Computed values

compound & system & functional & remark & +2/+1 trap level above the germanium valence band edge [eV] & trap level depth E$_{c}$ − E$_{t}$ for the +2/+1 transition, relative to E$_{c}$ of germanium [eV] & (+2/+1) charge transition level above the VBM of amorphous GeO$_{2}$ [eV] & E$_{CBM}$(a-GeO$_{2}$) − ε(+2/+1) [eV] & +2/0 trap level above the germanium valence band edge [eV] & trap level depth E$_{c}$ − E$_{t}$ for the +2/0 transition, relative to E$_{c}$ of germanium [eV] \\
\hline
O vacancy close to the Ge(001)/GeO$_{2}$ interface & site in the amorphous GeO$_{2}$ film, 3.5 Å off interface 2, CN = 2 (Ge) & HSE06 hybrid DFT & one site in one model; one charge is only metastable; this method missed its lab check & -0.42 & 1.08 & 2.85 & 2.34 & -0.69 & 1.36 \\